Computed values

1. KSe in P-6m2, at the lattice parameters of RbSe: HSE06 calculated direct band gap 2.132 eV
2. HfY2MgO6 in R-3: optB86b-vdW calculated direct band gap 4.641 eV
3. AlB2N3 in P6_3mc, 8 GPa: DD-r2SCANH calculated direct band gap 7.452 eV
4. SrZrN2 in R-3m, +3.6% biaxial strain in the (0001) plane, other dimensions held: vdW-DF2 calculated direct band gap 0.925 eV
5. Zn2Hg2STe3 in Pm, 2 GPa: HSEsol calculated direct band gap 0.185 eV
6. ZnHg3SeTe3 in Pmm2: HISS calculated direct band gap 0.658 eV, directionally averaged hole effective mass (harmonic mean) 0.118 m₀
7. Pb4S2SeTe in P4mm, uniaxial ε_[100] = +4.5%, ε⊥ = 0: HSE06 calculated direct band gap 0.960 eV, total energy per atom referenced to zero strain 14.15 meV atom⁻¹, σ (uniaxial, tension positive) 3.240 GPa
8. AlGa2ScN4 in Cmmm: LDA calculated direct band gap 0.348 eV
9. Na2Ga2O2SSe in Pm, +2% biaxial strain in the (001) plane: r2SCAN calculated direct band gap 2.979 eV
10. AlBN2 in Cm, (100) in-plane biaxial strain of +1%, no out-of-plane cell relaxation: HSE06 calculated direct band gap 4.737 eV
11. MgB2O4 in Cccm: r2SCAN calculated direct band gap 6.592 eV
12. CsLiZnF6 in P312, +3% shear strain between [11-20] and [1-100]: HSE06 (remark: doubtful) calculated direct band gap 0.478 eV
13. Al2CdTe4 in P-42m: HSE06 calculated direct band gap 2.236 eV
14. BaMg2AsBi in P3m1: HSE06 calculated direct band gap 1.116 eV
15. PTeS2 in P1: GW (G0W0 from PBEsol) calculated direct band gap 1.760 eV
16. ZrSSe in P3m1: PBE0 calculated direct band gap 2.740 eV
17. KRb4H5 in R-3m: r2SCAN50 calculated direct band gap 6.456 eV
18. Al3InSb2P2 in P3m1, ε_[1-100] = +0.5%, uniaxial: MGGAC calculated direct band gap 1.211 eV
19. β-SeO2, biaxially strained by +1.6% in the (001) plane: LDA calculated direct band gap 3.543 eV
20. Hg2Cd3Te5 in R3m: PBEsol0 calculated direct band gap 1.109 eV
21. InRbO2 in R-3m: HSE06 calculated direct band gap 3.779 eV
22. Si3GeC6 in Cm, (100) in-plane biaxial strain of +1.5%, no out-of-plane cell relaxation: HSE06 calculated direct band gap 1.942 eV, total energy per atom referenced to zero strain 7.684 meV atom⁻¹, ⟨σ∥⟩ (tension positive) 7.914 GPa
23. ZnCdSeTe in I2_12_12_1, 6 GPa: r2SCAN+SOC calculated direct band gap 1.169 eV
24. Y2O2Se in P-3m1, uniaxial ε_[11-20] = -3%, ε⊥ = 0: HSE06 calculated direct band gap 3.349 eV